| compound | system | functional | remark | result |
|---|---|---|---|---|
| SiO2 (amorphous, 4.1 surface OH per nm²) | C atom (in a molecule with no bond to the surface; bonded to H, 2 C and Ru; one of 10 alike) of intact adsorbed RuCp2, θ = 0.69 nm⁻² | r2SCAN on r2SCAN+rVV10 geometries | one small patch, and a learned potential made the glass; the surface is metastable, as it has a lower form | ground-state partial charge on C from Bader analysis -0.10 e; Bader charge of C with the core hole (hole charge included) -1.19 e; adsorbate's uptake of Bader electrons in response to core ionisation (overstates the charge transfer) 0.06; highest minus lowest initial-state C 1s core-level shift (CLS) among like atoms 0.14 eV |
| adsorbate-free Ru(0001) | C atom (bonded to 3 H and Al, and to Ru of the surface; one of 2 alike) of intact adsorbed AlHMe2, θ = 0.99 nm⁻² | r2SCAN on r2SCAN+rVV10 geometries | at best metastable, as a reacted form is lower | ground-state partial charge on C from Bader analysis -0.73 e; Bader charge of C with the core hole (hole charge included) -1.39 e; adsorbate's uptake of Bader electrons in response to core ionisation (overstates the charge transfer) 0.49 |